Simulation summary

We ran HSE06 on r2SCAN+rVV10 geometries on the P21/c monoclinic phase of HfO₂ with Al dopants at 6.25% of cation sites and charge-neutralizing O vacancies at 1.56% of sites (coherent with the (001) plane of the polar phase at -3% biaxial strain, in its own most stable orientation, one SQS supercell (Hf₃₀Al₂O₆₃)) (remark: not checked against measurements) and found that its calculated energy band gap (counting any defect levels) is 5.46 eV. We ran r2SCAN on wurtzite GaN with 8.33% Nd on the cation sublattice (fully relaxed, single Ga₄₄Nd₄N₄₈ SQS) (remark: the same calculation in HSE06 missed its lab check; 4f levels left out) and found that its calculated energy band gap (counting any defect levels) is 2.09 eV. When rock salt Al0.75Sc0.25N with Be on 4.17% of the cation sites and O on 4.17% of the anion sites (stress-free, one quasi-random Al34Sc12Be2N46O2 cell) is calculated with HSE06 on r2SCAN+rVV10 geometries (remark: this method missed its lab check), the calculated energy band gap (counting any defect levels) is 3.13 eV. When monoclinic ZrO₂ (P21/c) alloyed with La and Nb at 3.12% and 3.12% of the metal sites, respectively (fully relaxed, single Zr₃₀LaNbO₆₄ SQS) is calculated with PBEsol (remark: not checked against measurements), the calculated energy band gap (counting any defect levels) is 3.07 eV. When polar orthorhombic (Pca21) Hf₀.₂₅Zr₀.₇₅O₂ with Ge on 3.12% of the cation sites (fully relaxed, single Zr₂₄Hf₇GeO₆₄ SQS) is calculated with HSE06 (remark: not checked against measurements), the calculated energy band gap (counting any defect levels) is 5.57 eV. When a perovskite-type SrTiO₃/BaZrO₃ superlattice with (001) interfaces (cation planes per layer: 2/2, stress: zero, SG Pc) is calculated with HSE06 on r2SCAN+rVV10 geometries (remark: not checked against measurements), the calculated energy band gap is 4.36 eV. We ran HSE06 on r2SCAN+rVV10 geometries on Hf₀.₅Zr₀.₅O₂:Nd (Pca2₁, 18.8% cation-site substitution, 4.69% of O sites vacant for charge balance) (fully relaxed, single Hf₁₃Zr₁₃Nd₆O₆₁ SQS) (remark: not checked against measurements; the polar phase is strongly distorted; 4f levels left out) and found that its calculated energy band gap (counting any defect levels) is 5.19 eV. When polar Pca2₁ HfO₂ with cation-site fractions of 6.25% In and 6.25% Ta (zero stress, single Hf₂₈In₂Ta₂O₆₄ SQS, lowest-energy unconstrained switching path found, 32 f.u. reversed) is calculated with HSE06 on r2SCAN+rVV10 geometries, the calculated energy band gap (at the transition state) is 5.29 eV.